Task: estimate the rMS-RPBEl result for CaMoSe4 [I41/a].
Answer: hole effective mass m_h* harmonically averaged over directions 0.945 m₀

Q: What does DFT-r2SCAN give for Ba2Sr2Se3Te [I4/mmm] (at 8 GPa) (remark: doubtful)?
A: The hole effective mass m_h* harmonically averaged over directions is 0.388 m₀.

Q: What does DFT-HSE06 give for KGaC2O6 [R-3] (remark: doubtful)?
A: The hole effective mass m_h* harmonically averaged over directions is 4.140 m₀.

Task: estimate the rVV10 result for C4Cl6Ge2O4Ru [P21/c] (at p = 4 GPa) (remark: doubtful).
Answer: hole effective mass m_h* harmonically averaged over directions 3.576 m₀